formula & system & method & remark & first adiabatic ionization energy [eV] & EA_ad [eV] & VDE (anion) [eV] \\
\hline
gaseous Ga(NEtMe)3 & name: tris(ethylmethylamido)gallium & ωB97M-V//ωB97X-D3(BJ) & not checked against measurements & 7.13 & 0.09 & 1.22 \\